When orthorhombic Ca3SeSi2C [Cmmm, No. 65] is calculated with r²SCAN, the formation energy is -0.61 eV per atom.
We ran PET-OMAD-S (machine-learned potential) on monoclinic SnY2Se4 [C2/m, No. 12] and found that its formation energy is -1.44 eV per atom.
We ran WC on monoclinic Ga2B2NAs3 [Cm, No. 8] (remark: doubtful: it includes the strain energy of another functional's geometry) and found that its formation energy is 0.14 eV per atom.
We ran BLYP on rhombohedral Si4GePd3 [R3, No. 146] (remark: doubtful: it includes the strain energy of another functional's geometry) and found that its formation energy is 0.14 eV per atom.
When Ba2HfTiRh2As4 [C222] is calculated with DFT-LDA, the formation energy is -1.02 eV per atom.
When orthorhombic ordered Si0.5Ge0.25Sn0.25 [Pmm2, No. 25] is calculated with r²SCAN, the formation energy is 0.11 eV per atom.
When orthorhombic ordered Mg0.25Cd0.75O [Cmmm, No. 65] is calculated with SevenNet-l3i5 (machine-learned potential), the formation energy is -1.38 eV per atom.
When Pd2InMg [Fm-3m] is calculated with SevenNet-0 (machine-learned potential), the formation energy is -0.67 eV per atom.
We ran DFT-LDA on monoclinic Pb4PtPd3 [Pm, No. 6] (remark: doubtful: it includes the strain energy of another functional's geometry) and found that its formation energy is -0.24 eV per atom.
We ran PET-OMat-S (machine-learned potential) on orthorhombic Ru3W5 [Cmmm, No. 65] and found that its formation energy is 0.11 eV per atom.
When rhombohedral Pt5W [R32, No. 155] is calculated with DFT-LDA (remark: doubtful: it includes the strain energy of another functional's geometry), the formation energy is -0.17 eV per atom.
When Mn2Ge2STe3 [R3m] is calculated with GGA-PBEsol (remark: not the ground state), the formation energy is -0.06 eV per atom.
We ran mBEEF on tetragonal VCu2LiSe4 [P-42m, No. 111] and found that its formation energy is -0.71 eV per atom.
When Os2B3 [P63/mmc] is calculated with HSE (remark: doubtful: it includes the strain energy of another functional's geometry), the formation energy is -0.31 eV per atom.
When cubic ordered Hf0.75Ti0.25Zn [Im-3m, No. 229] is calculated with RPA@PBEsol (remark: doubtful: it includes the strain energy of another functional's geometry), the formation energy is -0.17 eV per atom.
When hexagonal GaTi4C2P [P-6m2, No. 187] is calculated with GGA-PBEsol, the formation energy is -0.96 eV per atom.